Computed values

* wurtzite CdTe in P63mc, +0.8% isotropic strain within the (0001) plane: GGA-PBEsol energy relative to the unstrained structure 0.870 meV/atom, ⟨σ_∥⟩ (tension positive) 0.587 GPa